First-principles data

crystal & system & theory & remark & transition level above valence band of monoclinic ZrO2 (+1/0) [eV] \\
\hline
interstitial-type H defect near the interface of a monoclinic ZrO$_2$(001) layer on non-crystalline SiO$_2$ & 6.3 Å into the amorphous SiO2 from interface 1, bonded to 1 O at charge +1, bonded to 1 Si at charge -1 & HISS & one site in one model; a metastable level in HSE06; the same calculation in HSE06 missed its lab check & 5.19 \\